DFT results

[r2SCAN+D4] (H3O)Cl in R3m: heat of formation = -0.95 eV per atom
[r2SCAN] cubic GaZnVTi in No. 216: site magnetic moment (max.) = 2.48 μ_B, saturation magnetic polarisation J_s = 0.76 T, magnitude of the spin polarization at the Fermi level = 90 %, energy change from FM to the most stable non-FM ordering = 50.6 meV per magnetic atom
[r2SCAN] tetragonal SnCo2Ti2 in No. 127: mass per unit volume = 7.47 g/cm³, signed distance to the hull of all other phases (positive above) = 84 meV per atom, atomization energy per atom = 4.73 eV per atom, density of states at the Fermi level = 0.44 per eV per atom
[r2SCAN+rVV10] cubic BiXeBr3 in No. 214: mass per unit volume = 4.90 g/cm³, signed distance to the hull of all other phases (positive above) = 2 meV per atom, atomization energy per atom = 2.08 eV per atom